First-principles data

According to GGA-PBEsol, an In3P2As(11-20) slab (#156) (6.2 Å film) (remark: doubtful: it includes the strain energy of another functional's geometry) has a γ_surf of 0.68 J/m².
At the WC level, the (001) surface of FeB-type TiSi (Pnma) (5.0 Å film) (remark: doubtful: it includes the strain energy of another functional's geometry) shows a γ_surf of 2.69 J/m².
At the LDA level, an In2GaAs3(100) slab (#44) (8.5 Å film) (remark: doubtful: it includes the strain energy of another functional's geometry) shows a γ_surf of 0.65 J/m².
At the GGA-PBEsol level, the (001) facet of NaAsF6 (sodium hexafluoroarsenate(V)) (#225) (12.1 Å film) shows a γ_surf of 0.08 J/m².
According to GGA-PBEsol, an ordered PbS0.5Se0.5(11-20) slab (#156) (7.6 Å film) has a γ_surf of 0.15 J/m².
At the RPBE level, the (11-20) surface of NiZnGaBi (P3m1) (4.1 Å film) (remark: doubtful: it includes the strain energy of another functional's geometry) shows a γ_surf of 0.60 J/m².
At the r2SCAN+rVV10 level, the (100) surface of rutile VO2 (P42/mnm) (11.3 Å film) (remark: doubtful: it includes the strain energy of another functional's geometry) shows a γ_surf of 0.95 J/m².
At the PET-OMAD-S (machine-learned potential) level, a HgSb4(001) slab (#14) (9.5 Å film) shows a γ_surf of 0.34 J/m².
According to r2SCAN+SOC, the (111) facet of Pd (palladium) (#225) (17.9 Å film) (remark: doubtful: it includes the strain energy of another functional's geometry) has a γ_surf of 1.59 J/m². In experiments on Pd (fcc, Fm-3m), the mean surface energy is 2.1 J/m².
At the revPBE level, the (100) surface of monoclinic ZrO2 (P21/c) (5.1 Å film) (remark: doubtful: it includes the strain energy of another functional's geometry) shows a γ_surf of 1.22 J/m². Experiment gives ZrO2 (monoclinic, P21/c) a mean surface energy of 2.9 J/m² (surface enthalpy, hydrated surface, averaged over facets, calorimetry on nanoparticles).
At the GGA-PBEsol level, the (11-20) surface of Al2AsBi (P3m1) (8.5 Å film) shows a γ_surf of 0.42 J/m².
At the PET-MAD-S 1.6 (machine-learned potential) level, an ordered Zr0.5Ti0.5Si(010) slab (#26) (5.2 Å film) shows a γ_surf of 2.35 J/m².